{"formula": "Y3Co8Al", "sg": "#160", "xc": "r2SCAN", "Y 4d contribution to N(E_F) in states per eV per Y atom": 0.45, "Co 3d contribution to N(E_F) in states per eV per Co atom": 1.07, "Al 3p contribution to N(E_F) in states per eV per Al atom": 0.64}
{"formula": "SrMgZn2In", "sg": "#44", "xc": "r2SCAN", "R(450 nm) [%]": 56, "R(550 nm) [%]": 61, "R(633 nm) [%]": 57, "R(650 nm) [%]": 57}
{"formula": "CsNiScBr6", "sg": "#149", "xc": "r2SCAN+U+rVV10 shifted to the HSE06 gap", "refractive index for 589 nm light polarised normal to the c axis": 1.88, "n_c(589 nm)": 1.84}
{"formula": "La4O3Br4", "sg": "#25", "xc": "r2SCAN", "r²SCAN bandgap excluding SOC [eV]": 0.74}
{"formula": "CsCl-type LaCd", "sg": "#221", "xc": "r2SCAN", "color coordinate L*": 82, "CIELAB a* (+ red, − green)": -7, "b* value": 6, "C*_ab": 9}
{"formula": "Sr5In4Sn", "sg": "#123", "xc": "r2SCAN", "average atomic basin volume of strontium from Bader analysis [Å3]": 21.8, "average atomic basin volume of indium from Bader analysis [Å3]": 44.5, "average atomic basin volume of tin from Bader analysis [Å3]": 46.8}
{"formula": "BaZnCoF6", "sg": "#15", "xc": "HSE06", "maximum magnitude of the atomic-sphere moment μ(Co) [Bohr magnetons]": 2.65}
{"formula": "Na2HgPdF6", "sg": "P1", "xc": "r2SCAN shifted to the HSE06 gap", "energy at which direct absorption first reaches 1 per micrometre [eV]": 3.70, "theoretical absorption edge offset above E_g [eV]": 0.33, "energy at which direct absorption first reaches 10 per micrometre [eV]": 5.74, "589 nm absorption coefficient due to k-conserving transitions [per μm]": 0.00, "photovoltaic efficiency limit of a 0.5 μm film from direct optical transitions [%]": 0.7}
{"formula": "C5H11F3N2", "sg": "P-1", "xc": "r2SCAN+rVV10", "second-order elastic constant C24 [GPa]": 1.2, "second-order elastic constant C25 [GPa]": -1.8, "second-order elastic constant C26 [GPa]": 3.4, "second-order elastic constant C34 [GPa]": 1.5, "second-order elastic constant C35 [GPa]": -1.3, "second-order elastic constant C36 [GPa]": 0.4}
{"formula": "Sr2Mg6Ge3", "sg": "#189", "xc": "r2SCAN", "real dielectric function ε_1(633 nm)": 9.0, "Im(ε) at 633 nm": 16}
{"formula": "MnIBr2", "sg": "#8", "xc": "r2SCAN+U+rVV10", "magnetic moment [Bohr magnetons per atom]": 1.00}
{"formula": "La3Pd7Si4", "sg": "C2/m", "xc": "r2SCAN", "plasma frequency [eV]": 2.69, "RMS Fermi velocity [×10⁵ m/s]": 3.54, "ρ·λ [×10⁻¹⁶ Ω m²]": 26.0, "lowest Drude plasma frequency [eV]": 2.31, "ħω_p (max) [eV]": 3.25, "product of resistivity and electron mean free path along the most favourable axis [×10⁻¹⁶ Ω m²]": 17.6}
{"formula": "C24H38Cu4I6N4O4", "sg": "#2", "xc": "r2SCAN+rVV10", "electron effective mass m_n* (density of states) [m_e]": 13, "effective density of states in the conduction band at 300 K [cm^-3]": 1.2e+21, "splitting between the lowest and second-lowest conduction bands [eV]": 0.07, "effective mass of a hole (m*_h) [m_e]": 19, "hole DOS effective mass [m_e]": 9.6, "effective density of states at the valence band edge at 300 K [cm^-3]": 7.4e+20}
{"formula": "MgIn2O4", "sg": "#8", "xc": "r2SCAN", "Mg–O nearest-neighbor distance [Å]": 2.01, "In–O nearest-neighbor distance [Å]": 2.05}
{"formula": "RbFe(SO4)2", "sg": "#147", "xc": "r2SCAN+U", "Θ_CW [K]": -26}
{"formula": "Gd3CmZr4O14", "sg": "#166", "xc": "r2SCAN", "formation energy [eV/atom]": -3.73}